Computed values

Within r²SCAN+U, the (100) Cu3Al2W2O12 surface [Pn-3, #201] is found to have an ionization potential of 6.39 eV.
the (001) Ag2Mo4S9 surface [P21, #4] was studied in r²SCAN+rVV10, where its ionization potential equals 5.42 eV.